{"compound": "α-quartz SiO2(0001) with 9.7 geminal silanols per nm²", "system": "etch step (*O)SiF3 + HF(g) → *OH + SiF4(g) (HF breaking the last Si-O back bond, with a neighbouring group of the surface as the proton's relay; once the site has reacted with 1 HF), 1.44 nm² cell", "method": "RPBE//r2SCAN+rVV10", "remark": "not checked against measurements", "adsorption energy before reaction (negative if bound) [eV]": -0.26, "reaction energy (from the separated reactants to the separated products) [eV]": -1.08, "reaction energy (from the separated reactants to the adsorbed products, before desorption) [eV]": -0.78, "desorption energy of the gaseous product [eV]": -0.30}
{"compound": "gas-phase reaction AlF3(NCMe) → AlF3 + MeCN", "system": "NCMe: acetonitrile", "method": "ωB97M(2)//PBE0-D3(BJ)", "remark": "this method missed its lab check", "bond dissociation enthalpy at 298 K [kJ/mol]": 127.7}
{"compound": "O grain-boundary diffusion in the (11-22)[1-100] symmetric tilt GB of HCP Ru", "method": "DFT-r2SCAN", "remark": "this method missed its lab check", "activation energy including any defect formation (along [1-100]) [eV]": 1.15, "activation energy including any defect formation (along [11-2-3]) [eV]": 0.82, "activation energy in the easiest direction minus the bulk's [eV]": -0.31, "activation energy in the easiest direction minus the bulk's, plus the segregation energy [eV]": -0.98}
{"compound": "the reaction AlBr3* → AlBr2* + Br* on Al-terminated γ-TiAl(110)", "method": "RPBE//rev-vdW-DF2", "remark": "this method puts whole depositions too far uphill", "reaction energy (each species adsorbed separately) [eV]": -0.03}